Simulation summary

At the PET-OMat-S (machine-learned potential) level, monoclinic Ta2WMo3C6 (#8) (under uniaxial strain of +1.5% in the [001] direction) shows an energy relative to the unstrained structure of 2.698 meV/atom and a uniaxial tensile stress (negative in compression) of 4.023 GPa. At the LDA level, trigonal Ti10CuSn6 (#162) (applied [1-100]–[11-20] shear of +4.5%) shows an average DOS within approximately ±0.4 eV of the Fermi level of 0.965 states/eV per atom. According to MACE-MPA-0+D3(BJ) (machine-learned potential), rhombohedral AgCu3O2 (#166) has a mean atomic volume of 13.9 Å3/atom. At the GGA-PBEsol level, orthorhombic MgGeN2 (under uniaxial strain of +2% in the [010] direction) shows a directionally averaged hole effective mass (harmonic mean) of 0.553 m_e, an energy relative to the unstrained structure of 2.571 meV/atom and a uniaxial tensile stress (negative in compression) of 3.573 GPa. According to GGA-PBEsol, In3GaO6 (R3) has a unit-cell edge length a of 5.392 angstrom, a cell parameter along the c axis of 14.23 angstrom, a density of 7.093 g cm⁻³ and an average distance from each atom to its closest neighbor of 2.050 angstrom. At the GGA-PBE level, cubic Cd4TeS3 (#215) (+2.4% uniaxial deformation along [111], cell otherwise fixed) shows a calculated band gap Eg of 0.68 eV. According to r²SCAN, simple cubic Bi has a density of 10.06 g cm⁻³, an average distance from each atom to its closest neighbor of 3.255 angstrom, a unit-cell edge length a of 3.255 angstrom and a mean Bi-site bond distance (CN = 6) of 3.255 angstrom. Measurements on Bi (native bismuth, R-3m) find a density of 9.8 g/cm³. According to HSEsol, a sheet of MnBi2S4 has a calculated band gap Eg of 1.70 eV.